a-GaZnO (Ga:Zn = 2:1), O atom (bonded to 1 Ga and 3 Zn; 3.17 Å from the defect) at an O vacancy (charge +2; the missing O was bonded to 2 Ga and 1 Zn; nearest metals Zn at 1.8 Å, Ga at 2.1 Å, Ga at 2.6 Å, Zn at 3.0 Å and Ga at 3.3 Å) by LAK on r²SCAN geometries (remark: such values missed their lab check; a learned potential made the glass; the sign means little, as η is near 1) → C_Q(¹⁷O) 3.38 MHz
non-crystalline Si4O5N2, reaction Si-O + HBr → Si-Br + H-O of one molecule with one Si-O bond, for one 1.62 Å Si–O bond selected for low transition-state energy, attacked Si coordinated by 2 O and 2 N, leaving O by 2 Si, Si–O–Si angle 132° by transition-state theory on r²SCAN+rVV10 (remark: not checked against measurements; a learned potential made the glass; may be several orders of magnitude too high; the attacked bond doesn't fully break; no tunnelling or back reaction) → log₁₀ of the elementary-step rate constant in s⁻¹ once the molecule has reached the bond, at 25 °C -4.2, log10 of the number of reactions per bond per second at 25 °C when equilibrated with the gas at 1 bar -5.3
cubic diamond (carbon), N_C-Mg_C associate, charge 0, spin 1/2, about Cs symmetry, nucleus: Mg with 1 N at 1.80 Å and 11 C at 1.84 to 2.57 Å, part of the defect, 1.87 Å from the atom with the most spin by DD-PBE0 on HSE06 geometries (remark: the isotropic part lacks core polarization) → A_iso(²⁵Mg) 10.8 MHz, b(²⁵Mg) = (A∥ − a)/2 -7.31 MHz
ordered Hf0.5Zr0.5O2 (Pc), Vac_O-Vac_O associate, Hf2Zr2-coordinated O site (⟨d⟩ 2.19 Å) and Hf2Zr2-coordinated O site (⟨d⟩ 2.19 Å), net magnetization 1 μB at charge +1, 0 μB at charge 0, charge +1 in a metastable form by DD-r²SCAN + one-dimensional multiphonon theory with HSE06 coupling (remark: other routes probably dominate; such values missed their lab check badly, and real capture can be far faster) → direct NMP electron capture cross section, 300 K, charge state +1 3e-18 cm²
MgO (magnesium monoxide) (Fm-3m), Re_Mg defect, lowest formation energy configuration for each q by DD-r²SCAN (remark: not checked against measurements) → V_rel (q = +2, EF = VBM) 6.0 Å³, relaxation volume (charge state +2, electron reservoir at the CBM) 26.7 Å³
aqueous cleavage of the Si-O bond of Si(OH)-O at a corner of the cube Si8O12, whose other corners bear H (a cluster model of SiO2) by water (helped by H3PO4), 1 M etchant, 3 more waters treated explicitly, associative channel by PBE0-D3(BJ)/SMD//B3LYP-D4 (remark: this method missed its lab check) → Gibbs energy change ΔG for forming the prereaction complex from the separated reactants at 25 °C 7.0 kJ mol⁻¹, relative Gibbs energy of the intermediate adduct (25 °C, separated reactants taken as zero) 86.5 kJ mol⁻¹, free energy of the second transition state (Si–O bond breaking and hydrogen transfer) with respect to the isolated reactants at 25 °C 92.1 kJ mol⁻¹, ΔGPC relative to isolated reactants (T = 25 °C) 18.6 kJ mol⁻¹
SiC (carborundum) (F-43m), F interstitial at the Si-core 30° Shockley partial dislocation, Burgers vector 1/6⟨112⟩, line along ⟨110⟩, glide plane (111), core structure: glide set, with its core atoms paired along the line, one defect per 12.3 Å of line by HSE06 on r²SCAN geometries (remark: the same calculation in r2SCAN missed its lab check in Si) → Eb to the dislocation (q = +1, Eb > 0 attractive) 3.60 eV
low quartz (silicon(IV) oxide), Na_i-Hf_Si associate, M_tot = 1 μ_B at q = 0, M_tot = 0 μ_B at q = -1 by DD-r²SCAN + one-dimensional multiphonon theory with HSE06 coupling (remark: one charge is never the lowest (negative U); one vibration describes it poorly; near or past the s-wave limit, so it only shows fast capture; such values missed their lab check badly, and real capture can be far faster) → direct NMP electron capture cross section, 300 K, charge state 0 1.1e-13 cm²